Calculated properties

Q: What does band alignment in G0W0 (on r2SCAN's bands) give for the (100) defect chalcopyrite ZnAl<sub>2</sub>Te<sub>4</sub> surface (remark: about 0.4 eV less on a face of like energy)?
A: The ionization energy (G0W0) is 7.01 eV and the electron affinity χ of the lowest-energy surface from G_0W_0 is 4.07 eV.

Q: What does band alignment in G0W0 (on r2SCAN's bands) give for the (211) pyrochlore Ca<sub>2</sub>Nb<sub>2</sub>O<sub>7</sub> surface (remark: a learned potential puts a cut that couldn't be used 0.31 J/m² lower; the crystal distorts in a learned potential)?
A: The ionization energy (G0W0) is 6.47 eV and the electron affinity χ of the lowest-energy surface from G_0W_0 is 2.86 eV.

Q: What does band alignment in G0W0 (on r2SCAN's bands) give for the (0001) rhombohedral BiSb<sub>3</sub>S<sub>6</sub> surface (R3m)?
A: The ionization energy (G0W0) is 6.35 eV and the electron affinity χ of the lowest-energy surface from G_0W_0 is 5.49 eV.

Task: estimate the G0W0@r2SCAN, with the vacuum from r2SCAN result for the (10-17) surface of Li2Cd3O4 (R-3m) (against: water).
Answer: ionization energy (G0W0) 5.70 eV and E<sub>vac</sub> − E<sub>CBM</sub> (G_0W_0) 3.64 eV

In experiments on SrBi2Ta2O9 (Cmc21), the electron affinity is 3.4 eV (film, XPS).
Task: estimate the band alignment in G0W0 (on r2SCAN's bands) result for the (110) surface of Aurivillius-phase SrBi2Ta2O9 (Cmc21) (against: CdTe).
Answer: ionization energy (G0W0) 7.71 eV, E<sub>vac</sub> − E<sub>CBM</sub> (G_0W_0) 3.58 eV, electron injection barrier from CdTe (G0W0) 0.91 eV, G0W0 hole injection barrier from CdTe 1.42 eV and G0W0 barrier min(Φ<sub>e</sub>, Φ<sub>h</sub>) for injection from CdTe 0.91 eV

Q: What does band alignment in G0W0 (on r2SCAN's bands) give for the (100) monoclinic BiWSbO<sub>6</sub> surface (C2) (remark: a learned potential puts a cut that couldn't be used 0.12 J/m² lower)?
A: The ionization energy (G0W0) is 7.98 eV, the E<sub>vac</sub> − E<sub>CBM</sub> (G_0W_0) is 5.09 eV, the G0W0 hole injection barrier from GaAs at the lowest-energy surface is 2.24 eV, the G0W0 barrier min(Φ<sub>e</sub>, Φ<sub>h</sub>) for injection from GaAs is -0.92 eV and the E<sub>CBM</sub> − E<sub>CBM</sub>(GaAs) for the most stable facet in G₀W₀ is -0.92 eV.

Task: estimate the band alignment in G0W0 (on r2SCAN's bands) result for the (110) surface of NaGaTe2 (I4/mcm) (remark: about 1.6 eV more on a face of like energy).
Answer: ionization energy (G0W0) 4.74 eV and electron affinity χ of the lowest-energy surface from G_0W_0 3.49 eV

Task: estimate the band alignment in G0W0 (on r2SCAN's bands) result for the (010) surface of LiAsSe2 (Cc) (remark: a learned potential puts a cut that couldn't be used 0.06 J/m² lower).
Answer: ionization energy (G0W0) 5.68 eV and electron affinity χ of the lowest-energy surface from G_0W_0 4.72 eV

Task: estimate the band alignment in G0W0 (on r2SCAN's bands) result for the (100) monoclinic scandium phosphide ScP<sub>5</sub> surface (P2<sub>1</sub>/m).
Answer: ionization energy (G0W0) 5.64 eV, E<sub>vac</sub> − E<sub>CBM</sub> (G_0W_0) 5.02 eV, G0W0 hole injection barrier from InP at the lowest-energy surface -0.34 eV, G0W0 barrier min(Φ<sub>e</sub>, Φ<sub>h</sub>) for injection from InP -0.49 eV and E<sub>CBM</sub> − E<sub>CBM</sub>(InP) for the most stable facet in G₀W₀ -0.49 eV

Task: estimate the band alignment in G0W0 (on r2SCAN's bands) result for the (010) monoclinic sodium bismuth tantalum oxide NaBi<sub>5</sub>Ta<sub>4</sub>O<sub>18</sub> surface (Cm) (remark: from the mean of two faces 2.2 eV apart).
Answer: ionization energy (G0W0) 6.93 eV, E<sub>vac</sub> − E<sub>CBM</sub> (G_0W_0) 2.41 eV, G0W0 hole injection barrier from CdTe at the lowest-energy surface 0.64 eV, G0W0 barrier min(Φ<sub>e</sub>, Φ<sub>h</sub>) for injection from CdTe 0.64 eV and E<sub>CBM</sub> − E<sub>CBM</sub>(CdTe) for the most stable facet in G₀W₀ 2.08 eV

Task: estimate the band alignment in G0W0 (on r2SCAN's bands) result for the (131) orthorhombic Bi<sub>2</sub>TeO<sub>6</sub> surface (Cmce) (remark: about 1.7 eV less on a face of like energy; the crystal distorts in a learned potential).
Answer: ionization energy (G0W0) 7.89 eV, E<sub>vac</sub> − E<sub>CBM</sub> (G_0W_0) 4.65 eV and G0W0 driving force for oxygen evolution at pH 7 2.64 eV

Q: What does band alignment in G0W0 (on r2SCAN's bands) give for the (20-1) surface of Bi2AsS2 (C2/m)?
A: The ionization energy (G0W0) is 4.65 eV and the electron affinity χ of the lowest-energy surface from G_0W_0 is 3.89 eV.

Task: estimate the band alignment in G0W0 (on r2SCAN's bands) result for the (001) surface of Na2Mo3Te3O16 (C2).
Answer: ionization energy (G0W0) 7.57 eV, E<sub>vac</sub> − E<sub>CBM</sub> (G_0W_0) 3.35 eV, E<sub>CBM</sub> − E(H⁺/H₂) at pH 7 (G0W0, vacuum energy scale) 0.68 eV, G0W0 driving force for oxygen evolution at pH 7 2.32 eV and G₀W₀ minimum band-edge margin for overall water splitting at neutral pH on the lowest-energy surface 0.68 eV

Task: estimate the band alignment in G0W0 (on r2SCAN's bands) result for the (11-20) rhombohedral magnesium indium tantalum oxide Mg<sub>2</sub>InTaO<sub>6</sub> surface (R3) (remark: from the mean of two faces 0.4 eV apart; a learned potential puts a cut that couldn't be used 0.25 J/m² lower).
Answer: ionization energy (G0W0) 8.77 eV and electron affinity χ of the lowest-energy surface from G_0W_0 2.47 eV

Q: What does band alignment in G0W0 (on r2SCAN's bands) give for the (10-1) triclinic Li<sub>2</sub>C<sub>2</sub>O<sub>2</sub>N<sub>8</sub>·4H<sub>2</sub>O surface (P-1)?
A: The ionization energy (G0W0) is 8.07 eV and the electron affinity χ of the lowest-energy surface from G_0W_0 is 2.16 eV.

Task: estimate the G0W0@r2SCAN, with the vacuum from r2SCAN result for the (310) tetragonal barium strontium titanium oxide Ba<sub>3</sub>SrTi<sub>4</sub>O<sub>12</sub> surface (I4mm) (remark: a learned potential puts a cut that couldn't be used 0.13 J/m² lower).
Answer: ionization energy (G0W0) 6.50 eV and E<sub>vac</sub> − E<sub>CBM</sub> (G_0W_0) 2.95 eV

Task: estimate the band alignment in G0W0 (on r2SCAN's bands) result for the (010) orthorhombic bismuth gallium oxide BiGaO<sub>3</sub> surface (Pcca) (remark: about 1.7 eV more on a face of like energy).
Answer: ionization energy (G0W0) 5.87 eV, E<sub>vac</sub> − E<sub>CBM</sub> (G_0W_0) 2.38 eV and G0W0 hole injection barrier from GaAs at the lowest-energy surface 0.13 eV

Task: estimate the band alignment in G0W0 (on r2SCAN's bands) result for the (001) triclinic LiBeBO<sub>3</sub> surface (P-1).
Answer: ionization energy (G0W0) 8.97 eV and E<sub>vac</sub> − E<sub>CBM</sub> (G_0W_0) -0.93 eV

Task: estimate the band alignment in G0W0 (on r2SCAN's bands) result for the (110) surface of Pb2IBrF2 (P4/nmm).
Answer: ionization energy (G0W0) 7.20 eV and E<sub>vac</sub> − E<sub>CBM</sub> (G_0W_0) 3.59 eV

Q: What does band alignment in G0W0 (on r2SCAN's bands) give for the (312) tetragonal zinc beryllium sulfide Zn<sub>4</sub>BeS<sub>5</sub> surface (I-4) (against: water)?
A: The ionization energy (G0W0) is 7.45 eV, the E<sub>CBM</sub> − E(H⁺/H₂) at pH 7 (G0W0, vacuum energy scale) is 0.86 eV, the G0W0 driving force for oxygen evolution at pH 7 is 2.20 eV and the G₀W₀ minimum band-edge margin for overall water splitting at neutral pH on the lowest-energy surface is 0.86 eV.

Q: What does band alignment in G0W0 (on r2SCAN's bands) give for the (010) surface of BeGeN2 (Pna21)?
A: The ionization energy (G0W0) is 7.60 eV and the E<sub>vac</sub> − E<sub>CBM</sub> (G_0W_0) is 2.05 eV.

Q: What does band alignment in G0W0 (on r2SCAN's bands) give for the (100) tetragonal barium gold indium oxide Ba<sub>2</sub>AuInO<sub>4</sub> surface (P4/mmm)?
A: The ionization energy (G0W0) is 4.09 eV and the E<sub>vac</sub> − E<sub>CBM</sub> (G_0W_0) is 0.86 eV.

Q: What does G0W0@r2SCAN, with the vacuum from r2SCAN give for the (100) surface of InAlN2 (Pna21)?
A: The ionization energy (G0W0) is 6.82 eV and the E<sub>vac</sub> − E<sub>CBM</sub> (G_0W_0) is 3.75 eV.

Q: What does band alignment in G0W0 (on r2SCAN's bands) give for the (01-120) rhombohedral ordered Cd<sub>0.8</sub>Zn<sub>0.2</sub>Te surface (R3m)?
A: The ionization energy (G0W0) is 6.22 eV and the electron affinity χ of the lowest-energy surface from G_0W_0 is 4.44 eV.